Calculated properties

Q: What does vdW-DF-cx give for NbFeSb (space group F-43m)?
A: The spin contribution to the Nb magnetic moment is 0.00 μ_B and the spin contribution to the Fe magnetic moment is 0.00 μ_B.